DFT results

| Crystal | Symmetry | Case | Method | Result |
|---|---|---|---|---|
| L10-ordered MnGa | - | - | r²SCAN | Raman scattering efficiency S of the strongest mode 0 ×10⁻⁹ per cm per sr; total Raman efficiency S_tot 0 ×10⁻⁹ per cm per sr |
| HgGaSbTe | R3m, #160 | valence-band holes | HSE06 with spin–orbit coupling | absolute Seebeck coefficient S(T = 900 K) at doping level N = 1e+18 cm⁻³ -53 uV/K; absolute Seebeck coefficient S(T = 900 K) at doping level N = 1e+19 cm⁻³ 93 uV/K; absolute Seebeck coefficient S(T = 900 K) at doping level N = 1e+20 cm⁻³ 162 uV/K |
| InAsF₆ | R3̄, #148 | - | r²SCAN | average on-site IFC (In) 18 N/m; average on-site IFC (As) 808 N/m; average on-site IFC (F) 176 N/m |
| ZnMn₃O₇ | R3̄, #148 | for T = 300 K | r2SCAN+U | force from third-order IFCs as % of that from second-order IFCs at classical thermal displacements 13; Γ_4ph as a percentage of Γ_total for heat-carrying phonons 4; tunnelling contribution as a percentage of thermal conductivity 2 |
| HfP₂S₆ | R3, #146 | for T = 600 K | r2SCAN+rVV10 | κL along a 3.5 W/(m·K); lattice thermal conductivity κl in the b direction 3.5 W/(m·K); lattice thermal conductivity along the c axis 0.77 W/(m·K) |
| ZrTiSnO₆ | P4₂nm, #102 | - | r²SCAN | largest component of the Pockels tensor 3.54 pm/V; maximum n³r 42.8 pm/V; maximum electro-optic figure of merit n³r/ε (ε along the field) 1.24 pm/V |
| matlockite-type bismuth oxyiodide | - | - | HSE06 | optical dielectric constant 6.72; n 2.59; birefringence magnitude 0.416; reflectivity below the band gap 0.196; electronic polarisability 11.5 Å³ per formula unit |
| NiAs-type manganese selenide | - | for T = 300 K | r²SCAN | ω at 50% κph accumulation 79 1/cm; ω at 90% κph accumulation 149 1/cm |
| Ge4Te3Se | R3m | Te 3d core level, reference: NiTe2, in space group 164 | r²SCAN | binding energy EB (E_VBM = 0) 572.73 eV; core-level shift 0.11 eV; core-level binding energy shift due to initial-state effects -0.28 eV; BE shift due to core-hole screening 0.40 eV |
| La₂OS₂ | Cmc2₁, #36 | - | r²SCAN | specific heat cv at 298 K 0.319 J/(g K) |
| RbCuMnTe₂ | I4̄m2, #119 | for T = 300 K | r2SCAN+rVV10 | 50% thermal conductivity accumulation frequency at 100 nm grain size 38 1/cm; 90% thermal conductivity accumulation frequency at 100 nm grain size 71 1/cm |
| tetragonal double perovskite barium yttrium tantalate | - | - | r²SCAN | Δa/a (%) per 1% ΔV/V 0.36; percent c-axis strain at 1% volumetric strain 0.29 |